{"formula": "Ti45Si30O25 in the amorphous state", "case": "quenched from the melt", "xc": "DFT-PBEsol", "remark": "a learned potential made the glass", "typical spacing between each oxygen atom and the closest other oxygen atom [Å]": 2.55, "typical O-to-nearest-Si distance [Å]": 3.07, "typical O-to-nearest-Ti distance [Å]": 1.94, "typical spacing between each silicon atom and the closest other silicon atom [Å]": 2.42, "typical Si-to-nearest-Ti distance [Å]": 2.54, "typical spacing between each titanium atom and the closest other titanium atom [Å]": 2.87}
{"formula": "Mo54N36O10 in the amorphous state", "case": "quenched from the melt", "xc": "DFT-PBEsol", "remark": "not fully relaxed; a learned potential made the glass", "typical spacing between each oxygen atom and the closest other oxygen atom [Å]": 2.69, "typical O-to-nearest-N distance [Å]": 2.62, "typical O-to-nearest-Mo distance [Å]": 2.02, "typical spacing between each nitrogen atom and the closest other nitrogen atom [Å]": 2.71, "typical N-to-nearest-Mo distance [Å]": 2.01, "typical spacing between each molybdenum atom and the closest other molybdenum atom [Å]": 2.64}